Task: estimate the r2SCAN+SOC result for a neutral Se antisite on the Rh site (Se_{Rh}) (6-fold site) in Pd1 Rh5 Se8 (#119) (28-atom cell, μ_i = μ_i(pure element)) (remark: doubtful: it includes the strain energy of another functional's geometry).
Answer: E_f 2.13 eV

Task: estimate the PBEsol result for substitutional Zr on the Fe site (Zr_{Fe}) in Fe3 Ge1 (#221) (4.17% Zr substitution).
Answer: length of lattice vector a 3.618 Å, mean dopant-site bond length (CN = 12) 2.665 Å and relative change in volume per atom 2.936 %

Task: estimate the r²SCAN result for V4Pt5Au (P4/mmm).
Answer: computed band gap 0.00 eV

Task: estimate the r2SCAN+D3(BJ)-ATM+SOC result for Cl2 H1 La1 (#160) (remark: doubtful).
Answer: directionally averaged hole effective mass (harmonic mean) 2.089 m_0

Q: What does HSE06 give for the (100) facet of Se4 Si1 Y5 (#87) (thickness t = 18.1 Å)?
A: The WF is 2.52 eV.

Q: What does r2SCAN+SOC give for a neutral vacancy on the Au sublattice (V_{Au}) in Ag1 Au1 Pd2 Sn4 (#164) (32 atoms per supercell)?
A: The mean density of states in a window of roughly ±0.4 eV centred on E_F is 0.408 states/eV per atom.

Task: estimate the r²SCAN result for S substituting for O in Ra2YOsO6 (Fm-3m) (1 in 18) (remark: not the ground state).
Answer: length of lattice vector a 8.568 Å, d_avg (doped site to nearest atom) 2.287 Å and relative change in volume per atom 3.810 %

Q: What does HSE06 give for the (0001) facet of Al2 Ni2 Zn1 (#164) (thickness t = 14.6 Å) (remark: doubtful: it includes the strain energy of another functional's geometry)?
A: The surface energy is 1.74 J m-2.

Q: What does HSE06 give for V4AlC2P (P-6m2)?
A: The mean density of states in a window of roughly ±0.4 eV centred on E_F is 0.322 states/eV per atom.

Task: estimate the r²SCAN result for neutral interstitial As (As_{i}) in As6 La1 Y5 (#12) (36-atom cell, μ_i = μ_i(pure element)).
Answer: E_f 3.17 eV

Q: What does r²SCAN give for Hf5 In1 (#189)?
A: The length of lattice vector a is 5.483 Å, the c lattice constant is 5.081 Å, the ρ is 12.64 g/cm^3, the average nearest-neighbor distance is 3.118 Å and the shortest interatomic distance is 3.105 Å.

Task: estimate the HSE06 result for Al1 B2 Ga2 P5 (#8).
Answer: length of lattice vector a 12.00 Å, unit-cell parameter b 3.556 Å, c lattice constant 8.815 Å, ρ 3.460 g/cm^3, average nearest-neighbor distance 2.090 Å and angle between the a and c axes of the conventional cell 118.9 °

Task: estimate the PBEsol result for Bi4 Mg1 Rh2 (#166).
Answer: formation energy from the elements -0.21 eV/atom

Q: What does HSE06 give for substitutional Fe on the Ge site (Fe_{Ge}) in Cu2Sb-type MnAlGe (on 1 of 8 sublattice sites) (remark: doubtful: it includes the strain energy of another functional's geometry)?
A: The ΔE_sub is 1.19 eV.

Q: What does r2SCAN+rVV10 give for the (010) facet of ordered Si0.5Ge0.5O2 (#65) (thickness t = 12.3 Å)?
A: The E_vac − E_CBM is 5.27 eV.

Task: estimate the HSE06 result for Al2 Si1 Zr1 (#139) (remark: doubtful: it includes the strain energy of another functional's geometry).
Answer: formation energy from the elements -0.51 eV/atom

Q: What does PBEsol give for a neutral Cd vacancy (site 1 of 2) in Mg2Cd3S5 (Imm2) (30-atom cell, from the pure elements) (remark: doubtful)?
A: The E_f is 4.30 eV.

Task: estimate the optB86b-vdW result for Al2 In1 N3 (#44) (remark: doubtful: it includes the strain energy of another functional's geometry).
Answer: formation energy from the elements -1.04 eV/atom

Task: estimate the PBEsol result for substitutional Pb on the Nb site (Pb_{Nb}) (site 1 of 3) in C2 N5 Nb6 Ta1 (#187) (16.7% Pb substitution).
Answer: mean density of states in a window of roughly ±0.4 eV centred on E_F 0.395 states/eV per atom

Task: estimate the r2SCAN+D3(BJ) result for substitutional Y on the Mg site (Y_{Mg}) in antifluorite Mg2C (on 1 of 32 sublattice sites) (remark: doubtful: the moment doesn't fit the electron count, so bands are partly filled on this k-mesh).
Answer: total magnetization of the cell 0.778 Bohr magnetons and highest spin magnetic moment among all atomic sites 0.025 Bohr magnetons

Q: What does vdW-DF3-opt1 give for a two-dimensional crystal of Mo2 Se4 Te2 Zr1 (#8) (layer number N = 1) (remark: doubtful)?
A: The E_vac − E_CBM is 5.10 eV.

Q: What does r²SCAN give for the (001) surface of Hf4TaN4 (I4/m) (4.5 Å film)?
A: The WF is 2.91 eV.

Q: What does PET-OMat-S (machine-learned potential) give for In8Al2AsPSb8 (C222)?
A: The polycrystalline longitudinal sound velocity is 3.700 km/s, the S-wave velocity of the polycrystalline material is 2.033 km/s and the Debye temperature (elastic) is 209.5 K.

Task: estimate the HSEsol result for a neutral La antisite on the In site (La_{In}) (next to 6 In, 6 La and 2 Sr) in In6 La5 Sr1 (#71) (24 atoms per supercell).
Answer: mean density of states in a window of roughly ±0.4 eV centred on E_F 0.615 states/eV per atom

Q: What does PBEsol give for a neutral vacancy on the Al sublattice (V_{Al}) in Al1 Mg1 Zr2 (#123) (36-atom cell, μ_i = μ_i(pure element))?
A: The E_f is 3.18 eV.

Task: estimate the HSEsol result for a film, in (10-10) orientation, of Cd1 O1 (~13 Å thick).
Answer: IP 6.46 eV

Q: What does PBEsol+D3(BJ) give for a sheet of HgHI (P1) (1 layer) (remark: doubtful)?
A: The directionally averaged hole effective mass (harmonic mean) is 3.328 m_0.

Task: estimate the PBEsol result for a film, in (110) orientation, of In4 Sc1 Y3 (approx. thickness 10 Å, Ga instead of the outermost In).
Answer: average nearest-neighbor distance 3.061 Å, out-of-plane distance between the outermost atoms 7.786 Å and separation between a replacement atom and the closest atom in the rest of the thin film 2.928 Å

Task: estimate the HSE06 result for the (100) surface of Ga7Al3 (C2/m) (7.4 Å film) (remark: doubtful: it includes the strain energy of another functional's geometry).
Answer: surface energy 0.71 J m-2

Task: estimate the PBEsol result for Au1 Ga4 Y2 Zn3 (#115).
Answer: mean density of states in a window of roughly ±0.4 eV centred on E_F 0.316 states/eV per atom

Q: What does HSE06 give for substitutional P on the O site (P_{O}) (next to 1 Nb) in wolframite InNbO4 (on 1 of 16 sublattice sites)?
A: The length of lattice vector a is 4.944 Å, the unit-cell parameter b is 6.192 Å, the c lattice constant is 5.166 Å, the d_avg (doped site to nearest atom) is 2.401 Å and the relative change in volume per atom is 9.217 %.

Task: estimate the PBEsol result for substitutional Mg on the Tl site (Mg_{Tl}) in Hg1 I4 Sn1 Tl2 (#12) (16.7% Mg substitution).
Answer: computed largest energy gap near the Fermi level 1.388 eV and computed E_gap (HOMO-LUMO) 0.000 eV